Task: estimate the PBEsol ΔSCF on r2SCAN+rVV10 geometries result for an Al atom (bonded to 3 C, and to Si and 2 Ti of the surface) of intact adsorbed AlMe3 on clean C54-TiSi₂(001) (adsorbed at an areal density of 0.64/nm²) (remark: not checked against measurements; the thin slab distorts; the surface is metastable, as it has a lower form; a bond of the surface opens).
Answer: core-level Al 2p3/2 binding-energy shift (relative to Al bonded to 3 C in gaseous AlMe3, after adding the adsorbate-free surface's work function) -2.05 eV

Q: What does r2SCAN ΔSCF on r2SCAN+rVV10 geometries give for an Al atom (in CH3Al; bonded to C, and to 4 Mo of the surface) of reacted AlHMe2 (split into CH3Al (on Mo), H (on Mo) and CH3 (on Mo)) on bare Mo(110) surface (adsorbed at an areal density of 0.89/nm²) (remark: not checked against measurements; other products may be lower)?
A: The core-level Al 2p3/2 binding-energy shift (relative to Al bonded to H and 2 C in gaseous AlHMe2, after adding the adsorbate-free surface's work function) is -3.32 eV, the initial-state part of the Al 2p3/2 shift (relative to Al bonded to H and 2 C in gaseous AlHMe2, after adding the adsorbate-free surface's work function) is 0.52 eV and the final-state (screening) part of the Al 2p3/2 shift (relative to Al bonded to H and 2 C in gaseous AlHMe2, after adding the adsorbate-free surface's work function) is -3.84 eV.

Q: What does r2SCAN ΔSCF on r2SCAN+rVV10 geometries give for a surface Al atom (bonded to 3 O, and to N of the adsorbate; 0.5 Å above the adsorbate-free surface's top heavy atom) beside the adsorbed product of the step SiMe2(NMe2)2 → SiMe2(NMe2)* + NMe2* on bare α-Al2O3(0001) (coverage 0.73 per nm²) (remark: its lab check passed, but had no case like this; the product may have lower forms)?
A: The core-level Al 2p3/2 binding-energy shift (relative to the substrate's own line) is -1.55 eV, the initial-state part of the Al 2p3/2 shift (relative to the substrate's own line) is -1.81 eV and the final-state (screening) part of the Al 2p3/2 shift (relative to the substrate's own line) is 0.26 eV.

Task: estimate the r2SCAN ΔSCF on r2SCAN+rVV10 geometries result for a surface Al atom (bonded to 3 N, and to Cl of the adsorbate; 1.8 Å below the adsorbate-free surface's top heavy atom) beside reacted AlCl3 (split into AlCl2 (on Al and F) and Cl (on Al)) on AlN(0001) with 3/4 ML of F (1 ML = one per top-layer Al atom) (adsorbed at an areal density of 1.00/nm²) (remark: its lab check passed, but had no case like this; the slab has an unscreened polarization field; the slab's own field lowers the top's lines by roughly 0.55 eV against the substrate's; other products may be lower).
Answer: core-level Al 2p3/2 binding-energy shift (relative to the substrate's own line) 0.34 eV and initial-state part of the Al 2p3/2 shift (relative to the substrate's own line) 0.23 eV

Q: What does RPBE ΔSCF on r2SCAN+rVV10 geometries give for a surface Al atom (bonded to 6 Ni and 4 Al, and to S of the adsorbate; level with the adsorbate-free surface's top heavy atom; one of 2 alike) beside reacted COS (split into CO (on Ni) and S (on Al and Ni)) on pristine NiAl (110) facet (adsorbed at an areal density of 1.08/nm²) (remark: its lab check passed, but had no case like this; other products may be lower)?
A: The core-level Al 2p3/2 binding-energy shift (relative to the substrate's own line) is 0.34 eV.

Task: estimate the PBEsol ΔSCF on r2SCAN+rVV10 geometries result for an Al atom (bonded to 3 N, and to O of the surface) of intact adsorbed Al(NMe2)3 on Ru(0001)-p(2×2)-O (θ = 1/4, hcp sites) (adsorbed at an areal density of 0.99/nm²) (remark: not checked against measurements).
Answer: core-level Al 2p3/2 binding-energy shift (relative to Al bonded to 3 N in gaseous Al(NMe2)3, after adding the adsorbate-free surface's work function) -0.30 eV

Q: What does r2SCAN ΔSCF on r2SCAN+rVV10 geometries give for an Al atom (bonded to 2 C and Cl, and to O of the surface) of intact adsorbed AlMe2Cl on Si(100)-(2×1) with one OH and one H coadsorbed on each dimer in a non-alternating arrangement along the row (adsorbed at an areal density of 0.85/nm²) (remark: not checked against measurements)?
A: The core-level Al 2p3/2 binding-energy shift (relative to Al bonded to 2 C and Cl in gaseous AlMe2Cl) is -2.61 eV, the initial-state part of the Al 2p3/2 shift (relative to Al bonded to 2 C and Cl in gaseous AlMe2Cl) is -1.14 eV and the final-state (screening) part of the Al 2p3/2 shift (relative to Al bonded to 2 C and Cl in gaseous AlMe2Cl) is -1.47 eV.

Q: What does PBEsol ΔSCF on r2SCAN+rVV10 geometries give for a surface Al atom (bonded to 6 Ru and 3 Al, and to Cl of the adsorbate; level with the adsorbate-free surface's top heavy atom) beside reacted HfCl4 (split into Cl3Hf (on Al and Ru) and Cl (on Al and Ru)) on pristine RuAl (110) facet (adsorbed at an areal density of 1.00/nm²) (remark: its lab check passed, but had no case like this; other products may be lower)?
A: The core-level Al 2p3/2 binding-energy shift (relative to the substrate's own line) is 0.78 eV.

Q: What does HSE06 ΔSCF on r2SCAN+rVV10 geometries give for an Al atom (in C2H6Al; bonded to 2 C, and to O and F of the surface) of reacted AlMe3 (split into C2H6Al (on F and O) and CH3 (on Si)) on SiO₂ (amorphous, 4.1 surface F per nm²) (adsorbed at an areal density of 0.69/nm²) (remark: not checked against measurements; one small patch, and a learned potential made the glass; the surface is metastable, as it has a lower form; other products may be lower)?
A: The core-level Al 2p3/2 binding-energy shift (relative to Al bonded to 3 C in gaseous AlMe3) is 0.55 eV.

Q: What does PBEsol ΔSCF on r2SCAN+rVV10 geometries give for an Al atom (bonded to 3 C, and to O of the surface) of intact adsorbed AlEt3 on bare amorphous InGaZnO4 (coverage 0.86 per nm²) (remark: not checked against measurements; one small patch, and a learned potential made the glass; at best metastable, as a reacted form is lower)?
A: The core-level Al 2p3/2 binding-energy shift (relative to Al bonded to 3 C in gaseous AlEt3) is -0.34 eV.

Q: What does PBEsol ΔSCF on r2SCAN+rVV10 geometries give for an Al atom (bonded to 4 N; one of 2 alike) of gaseous tris(dimethylamido)aluminium dimer ([Al(NMe2)3]2) (gas phase, single molecule) (remark: its lab check passed, but lacked some of these elements)?
A: The core-level Al 2p3/2 binding-energy shift (relative to Al bonded to 3 Cl in gaseous AlCl3) is -4.19 eV.

Q: What does RPBE ΔSCF on r2SCAN+rVV10 geometries give for an Al atom (bonded to O and 2 C, and to Co of the surface) of intact adsorbed AlMe2(OiPr) on CoSi₂(111) (bare, Si-Co-Si termination) (adsorbed at an areal density of 0.91/nm²) (remark: not checked against measurements; at best metastable, as a reacted form is lower)?
A: The core-level Al 2p3/2 binding-energy shift (relative to Al bonded to O and 2 C in gaseous AlMe2(OiPr), after adding the adsorbate-free surface's work function) is -1.74 eV.

Q: What does HSE06 ΔSCF on r2SCAN+rVV10 geometries give for an Al atom (in AlClH2N; bonded to N and Cl, and to 3 N of the surface) of the adsorbed product of the step N-AlMeCl* + NH3 → N-AlCl(NH2)* + CH4 (earlier: AlMe2Cl monomer binds at N-H and loses Me as CH4) on (0001) surface of β-Si₃N₄ with NH₂ and NH coverages of 6.0 and 6.0 nm⁻² (adsorbed at an areal density of 0.67/nm²) (remark: not checked against measurements; the product may have lower forms)?
A: The core-level Al 2p3/2 binding-energy shift (relative to Al bonded to 2 C and Cl in gaseous AlMe2Cl) is -2.89 eV.